Calculated properties

Formula; Symmetry; Case; Theory; Remark; Result; lab value
tantalum niobium carbide Ta2Nb2C3; R3m; (4+4) SL; PET-OMat-S (machine-learned potential); -; bulk modulus 259 GPa; -
Pt5Cd intermetallic; Cmmm; -; r2SCAN meta-GGA; -; density of states within about 0.4 eV of the Fermi level 0.848 states/eV per atom; -
D023 Al3Ti; -; -; r2SCAN meta-GGA; -; formation energy -0.4 eV/atom; Al3Ti (DO22, I4/mmm): formation enthalpy -0.3793 eV/atom (298 K)
Ca4Pt4AlCd intermetallic; Pmmn; (2+2) SL; r2SCAN meta-GGA; -; mean distance from Cd to its 4 nearest neighbours 2.736 Å; -
Sc4InGaS2; P-6m2; 1 + 1 superlattice; r2SCAN meta-GGA; -; density of states within about 0.4 eV of the Fermi level 0.522 states/eV per atom; -
palladium platinum telluride PdPtTe2; P-6m2; (4+4) SL; DFT (PBEsol); doubtful: the k-mesh, or the interpolation on it, may be too coarse; density of states within about 0.4 eV of the Fermi level 0.538 states/eV per atom; -
V2Ru3Ir3 intermetallic; R-3m; (1+1) SL; DFT (PBEsol); -; "density of states within about 0.4 eV of the Fermi level 0.824 states/eV per atom; shear modulus (Hill average) 186.0 GPa; Young's modulus (Hill average) 470.4 GPa; Poisson's ratio (Hill average) 0.264; longitudinal speed of sound in a polycrystal 6.191 km/s; transverse speed of sound in a polycrystal 3.504 km/s"; -
rutile-type ZrO2; P4_2/mnm; -; DD-RSH-CAM+SOC; -; calculated band gap 6.5 eV; ZrO2 (phase not stated): band gap 5.8 eV
ZrCo2SiGe; Cmmm; (1+1) SL; r2SCAN meta-GGA; -; "density 7.443 g/cm³; mean distance to the nearest neighbour 2.379 Å; lattice constant a 5.311 Å; lattice constant b 9.775 Å; lattice constant c 5.326 Å; mean distance from Si to its 5 nearest neighbours 2.262 Å"; -
B19 WIr; Pmma; -; WC; -; calculated band gap 0.0 eV; -
AlZnAuCuSc4; P3m1; (3+3) SL; DFT (PBEsol); -; density of states within about 0.4 eV of the Fermi level 0.869 states/eV per atom; -
Pt10CdIn intermetallic; Cmmm; (2+2) SL; r2SCAN meta-GGA; -; calculated band gap 0.0 eV; -
AlTlPSb; Pmm2; -; MS2; doubtful: it includes the strain energy of another functional's geometry; formation energy 0.0 eV/atom; -
PbSeS; P2/m; (1+1) SL; HSE06 hybrid DFT; -; median energy of the optical transitions 4.527 eV; -
MoWCo8Pt2; Pmn21; 2 + 2 superlattice; r2SCAN meta-GGA; doubtful; "density 12.93 g/cm³; mean distance to the nearest neighbour 2.469 Å; lattice constant a 4.691 Å; lattice constant b 9.407 Å; lattice constant c 6.645 Å; mean distance from Mo to its 16 nearest neighbours 2.788 Å"; -
calcium copper oxide CaCu2O3; Pmmn; -; HSE06 hybrid DFT; -; density of states within about 0.4 eV of the Fermi level 0.200 states/eV per atom; -
ordered Sn0.5Ge0.5O2; Cmmm; -; HSE06 hybrid DFT; -; median energy of the optical transitions 11.86 eV; -
manganese ruthenium arsenide MnRuAs4; P2/m; -; DFT (PBEsol); -; formation energy -0.3 eV/atom; -
niobium sulfide NbS; P-6m2; -; HSE06 hybrid DFT; -; calculated band gap 0.0 eV; -
LuScH2Br4; P-6m2; 1 + 1 superlattice; PET-OMAD-S+D3(BJ) (machine-learned potential); -; bulk modulus 35 GPa; -
iridium platinum silicide IrPtSi2; Pmc2_1; (3+3) SL; HSEsol; -; calculated band gap 0.0 eV; -
SnCdTe2; P63mc; -; DFT-LDA; -; formation energy -0.1 eV/atom; -
Zn4TeSSe2; I-4; (1+1) SL; r2SCAN meta-GGA; -; formation energy -0.8 eV/atom; -
HfPdRuCu intermetallic; P4/mmm; (1+1) SL; DFT (PBEsol); -; formation energy -0.5 eV/atom; -
MnPd2Ge; Cmcm; -; MGGAC; -; net magnetic moment 1.1 μB/atom; MnPd2Ge (Fm-3m): saturation moment per atom 0.8 μB
Co4CuAg intermetallic; P4/mmm; (1+1) SL; DFT (PBEsol); -; "density of states within about 0.4 eV of the Fermi level 0.927 states/eV per atom; spin polarisation near the Fermi level -58.05 %; largest spin moment on one atom 1.586 μB; magnetocrystalline anisotropy (positive for an easy axis) -0.058 meV/atom; magnetocrystalline anisotropy per volume (positive for an easy axis) -0.803 MJ/m³; orbital moment of the most magnetic element 0.061 μB"; -
GeSSe; C2/m; -; r²SCAN+D3(BJ); -; volume 28 Å³/atom; -
barium tantalum niobium oxide Ba2TaNbO6; Pmma; (2+2) SL; MACE-MPA-0 (machine-learned potential); -; volume 14 Å³/atom; -
V6GaIr intermetallic; F4_132; (2+2) SL; AM05; doubtful: it includes the strain energy of another functional's geometry; formation energy -0.4 eV/atom; -
cubic perovskite AlYO3; Pm-3m; -; HSE06 hybrid DFT; -; mean electron effective mass 0.45 m_e; -
ZnMgSrBaSi2; Pm; (2+2) SL; r2SCAN meta-GGA; -; formation energy -0.4 eV/atom; -
SrCdBiH; P4/nmm; -; rev-vdW-DF2; doubtful: it includes the strain energy of another functional's geometry; formation energy -0.5 eV/atom; -